{"compound": "Ni4Si8H", "space_group": "Amm2, orthorhombic", "system": "spin-unpolarized", "method": "r²SCAN", "heat of formation [eV/atom]": -0.18}
{"compound": "BaBe2N2", "space_group": "I4/mcm", "method": "r²SCAN+rVV10", "heat of formation [eV/atom]": -1.20}
{"compound": "Eu2Cu4As5", "space_group": "I4/mmm, tetragonal", "method": "r²SCAN", "heat of formation [eV/atom]": -0.57}
{"compound": "Hf3Cu4Sn4", "space_group": "C2/m", "method": "r²SCAN", "heat of formation [eV/atom]": -0.18}
{"compound": "Tl2BrF", "space_group": "R-3m, rhombohedral", "method": "r²SCAN+rVV10", "heat of formation [eV/atom]": -1.36}
{"compound": "LiYSn", "space_group": "F-43m", "method": "GGA-PBE", "heat of formation [eV/atom]": -0.48}
{"compound": "NaC2O2", "space_group": "P2_1/c, monoclinic", "method": "r²SCAN", "heat of formation [eV/atom]": -1.07}
{"compound": "indium tellurate (In2TeO6)", "space_group": "P321, trigonal", "method": "r²SCAN", "heat of formation [eV/atom]": -1.58}
{"compound": "SrSnP", "space_group": "P4/nmm, tetragonal", "method": "r²SCAN+rVV10", "heat of formation [eV/atom]": -0.89}
{"compound": "beta-yttrium pyrosilicate", "space_group": "C2/m, monoclinic", "method": "r²SCAN", "heat of formation [eV/atom]": -3.50}
{"compound": "Y2Fe2Br", "space_group": "P-6m2, hexagonal", "method": "GGA-PBE", "heat of formation [eV/atom]": -0.62}
{"compound": "Hf8Hg5C7", "space_group": "R-3m, rhombohedral", "method": "r²SCAN+rVV10", "heat of formation [eV/atom]": -0.82}
{"compound": "PbCuBr3", "space_group": "Cmcm, orthorhombic", "method": "r²SCAN+rVV10", "heat of formation [eV/atom]": -0.73}
{"compound": "PaON", "space_group": "P4/nmm, tetragonal", "method": "r²SCAN", "heat of formation [eV/atom]": -3.02}
{"compound": "KLaPt4", "space_group": "R-3m, rhombohedral", "method": "r²SCAN+rVV10", "heat of formation [eV/atom]": -0.78}
{"compound": "Sr2OI2", "space_group": "Ibam, orthorhombic", "method": "r²SCAN", "heat of formation [eV/atom]": -2.40}
{"compound": "Ti3Pt5", "space_group": "Ibam, orthorhombic", "method": "r²SCAN", "heat of formation [eV/atom]": -1.02}
{"compound": "Mg2GeSe4", "space_group": "I-4, tetragonal", "method": "HSE06+D3", "heat of formation [eV/atom]": -0.91}
{"compound": "BaScPd2", "space_group": "P4/nmm, tetragonal", "method": "r²SCAN", "heat of formation [eV/atom]": -0.60}
{"compound": "Sr12O11", "space_group": "P4/mmm", "method": "r²SCAN+rVV10", "heat of formation [eV/atom]": -2.87}
{"compound": "BaB2O3(OH)2", "space_group": "P2/c, monoclinic", "method": "r²SCAN", "heat of formation [eV/atom]": -2.38}
{"compound": "HeLa2B12", "space_group": "I4/mmm, tetragonal", "system": "spin-unpolarized", "method": "r²SCAN", "heat of formation [eV/atom]": -0.43}
{"compound": "Th2ZnSb2N2", "space_group": "P-4m2", "method": "r²SCAN", "heat of formation [eV/atom]": -1.20}
{"compound": "Cs2Zn3S4", "space_group": "Ibam, orthorhombic", "method": "GGA-PBEsol", "heat of formation [eV/atom]": -1.00}